Task: estimate the LAK on r2SCAN geometries result for an In atom (bonded to 5 O at 2.07 to 2.30 Å) in indium zinc oxide (amorphous, 2 In per 1 Zn) (defect-free, quenched sample 4) (remark: such values missed their lab check, which had only other elements; a learned potential made the glass).
Answer: ¹¹⁵In quadrupole coupling C_Q (eQV_zz/h) 101 MHz